Measurements on ZnSe (F-43m) find a surface energy of 0.6 J/m² ((110) face, fracture energy, fracture experiments). With r²SCAN, we obtain for the (331) surface of ZnSe (space group Fm-3m) an E_surf of 0.1 J/m².
With r²SCAN, we obtain for U2Au3Ga (space group C2/c, no. 15) a formation enthalpy of -0.5 eV per atom.